First-principles data

With r²SCAN+D4, we obtain for S<sub>2</sub>O<sub>7</sub>I<sub>3</sub>Cl<sub>3</sub> (P1, #1) an E<sub>compound</sub> − E<sub>competing</sub> phases of 18 meV atom⁻¹. With DFT (r2SCAN), we obtain for CrSbO4 (I41md) a total magnetic moment per atom of 0.0 μ_B/atom. Calculations on KIrGe<sub>3</sub> (I4mm, #107) with DFT (r2SCAN) yield a V/N of 20 A^3/atom. Calculations on KBaFe<sub>2</sub>O<sub>6</sub> (P4/mmm, #123) (transition: Curie) with r²SCAN linear response, Monte Carlo yield a Curie temperature from linear response of 720 K. With DFT (PBE), we obtain for KLiHfF<sub>6</sub> (P4<sub>2</sub>/mmc, #131) a calculated direct gap E<sub>g</sub>^dir of 7.35 eV. With DFT (r2SCAN), we obtain for CrWCl6 (P-31m) a magnetic polarization (J = μ_0M) from r2SCAN of 0.00 T. Calculations on La2(CN2)3 (C2/m) with DFT (r2SCAN) yield a crystal density of 3.39 g/cm³ and a cohesive energy of 6.28 eV/atom. Calculations on CoCr3S6 (R3) with DFT (r2SCAN) yield a V/N of 16 A^3/atom. Calculations on Ce<sub>2</sub>Mg<sub>8</sub>As<sub>7</sub> (R-3m, #166) with DFT (r2SCAN) yield a V/N of 23 A^3/atom. Calculations on ScZrCuZn (P4/nmm) with DFT (PBEsol) yield a maximum magnetic moment on an individual atom of 0.17 μ_B, a magnetic polarization J of 0.08 T, an absolute value of the spin polarization at E<sub>F</sub> of 7 % and a ferromagnetic stabilization energy relative to the lowest competing magnetic order of 4 meV per magnetic atom. With r²SCAN+U, we obtain for Cu<sub>5</sub>Fe<sub>2</sub>Cr<sub>3</sub>O<sub>10</sub> (C2/m, #12) a FM stabilisation energy with both spin configurations on a common structure of -18.3 meV per magnetic atom, a Δ(E_↑↓ − E_↑↑) per 1% increase in cell volume of 1.81 meV per magnetic atom, an excess volume ΔV/V of the FM configuration over the antiparallel configuration of 0.40 %, a ratio of magnetic moment magnitudes, parallel to antiparallel spin order of 1.01, a relative decrease in the AFM stabilization energy for a 1% volume expansion of 9.9 % and an energy of the ferromagnetic state relative to the antiferromagnetic state at the same geometry of 18 meV per magnetic atom. Calculations on ThRhSn (Pnma) with DFT (r2SCAN) yield a crystal density of 11.01 g/cm³, an E<sub>compound</sub> − E<sub>competing</sub> phases of 95 meV atom⁻¹, a cohesive energy of 5.76 eV/atom and a DOS(E<sub>F</sub>) of 0.85 per eV per atom.